DFT results

| Compound | Space group | Theory | Elastic constant C33 [GPa] | Elastic constant C44 [GPa] | VRH Poisson's ratio | Polycrystalline longitudinal elastic wave velocity vl [km s⁻¹] | Transverse acoustic velocity vT in polycrystalline form [km s⁻¹] | Debye characteristic temperature from elastic data [K] |
|---|---|---|---|---|---|---|---|---|
| tetragonal Zr4In2N | I41/amd, no. 141 | GGA-PBEsol | 170.8 | 42.35 | 0.305 | 5.181 | 2.745 | 342.5 |